First-principles data

Task: estimate the LDA result for a CoNiSi2(110) slab in Pmm2 (8.7 Å film).
Answer: electronic DOS in a window of about ±0.2 eV centered on the Fermi energy 0.570 states/eV per atom

Q: What does HSE06 give for the (11-20) surface of InAlPAs in P3m1 (4.1 Å film)?
A: The theoretical Eg^dir is 2.825 eV.

Task: estimate the PBE0@PBE result for a Li3PS4(100) slab in I-42m (8.3 Å film).
Answer: theoretical VBM–CBM gap 3.96 eV

Task: estimate the PET-OMat-S+D3(BJ) (machine-learned potential) result for a neutral vacant aluminum site (Va_{Al}) in AlInPSb in R3m (28-atom cell, from the pure elements).
Answer: formation energy E_f 2.54 eV

Q: What does PBEsol give for As2Br3Ca6Cl2I in Pmm2?
A: The mixing energy relative to Ca6As2Cl3Br3 and Ca6As2I3Br3 in the P-4m2 structure is 6.173 meV per atom.

Q: What does SevenNet-0 (machine-learned potential) give for the neutral boron self-interstitial (B_{i}) in BGa2P3 in Cc (36-atom cell, from the pure elements)?
A: The formation energy E_f is 1.37 eV.

Q: What does PET-MAD-S 1.6 (machine-learned potential) give for N6Sc5Y in P2/m?
A: The V/N is 11.8 Å3/atom.

Q: What does r2SCAN+rVV10 give for Ge4SSeTe2 in Pm (remark: doubtful: the cell and its end members may not have kept one structure)?
A: The mixing energy relative to Ge4SSe3 and Ge4STe3 in the Pm structure is 13.26 meV per atom.

Task: estimate the PBE result for a tantalum dopant on a tin site (Ta_{Sn}) in O3SnZn in P-1 (1 in 6).
Answer: unit-cell edge length a 3.288 Å, lattice constant b 6.200 Å, c-axis lattice parameter 6.752 Å, average distance from the dopant site to its 6 nearest neighbors 2.056 Å and relative change in volume per atom 1.053 %

Q: What does MEAM (force field) give for a hcp Rh(10-11) slab in P63/mmc (10.3 Å film)?
A: The specific surface energy is 2.75 J/m^2.

Task: estimate the PBE result for a zirconium dopant on a hafnium site (Zr_{Hf}) (site 4 of 5) in CHf5N5Nb in P3m1 (1 in 15).
Answer: unit-cell edge length a 3.221 Å, c-axis lattice parameter 15.71 Å, average distance from the dopant site to its 6 nearest neighbors 2.307 Å and relative change in volume per atom 0.179 %

Task: estimate the PBE result for Cu substituting for Pd in PdAu in R-3m (1 in 16) (remark: doubtful).
Answer: energy of substitution -0.05 eV